Computed values

| crystal | system | functional | remark | principal ¹⁰¹Ru hyperfine value (smallest in size) [MHz] | principal ¹⁰¹Ru hyperfine value (middle in size) [MHz] | principal ¹⁰¹Ru hyperfine value (largest in size) [MHz] | core-polarization part of the isotropic ¹⁰¹Ru hyperfine coupling [MHz] |
|---|---|---|---|---|---|---|---|
| gallium mononitride | Ru interstitial defect, charge +1, spin 1/2, about Cs symmetry, nucleus: Ru with 6 N at 2.21 to 2.50 Å and 6 Ga at 2.28 to 2.69 Å, part of the defect and with the most spin | HSE06 | transition-metal guests' couplings missed their lab check; this charge is never the stable one; the orbital term is left out, and may be large | -20.9 | 66.8 | 76.0 | 19.0 |